With HSE03, we obtain for Pt8Ag [I4/mmm] a density of states N(E) averaged over approximately EF ± 0.4 eV of 0.864 states/eV per atom.

Calculations on ZrSc3N4 [#221] with r²SCAN yield a density of states N(E) averaged over approximately EF ± 0.4 eV of 0.147 states/eV per atom.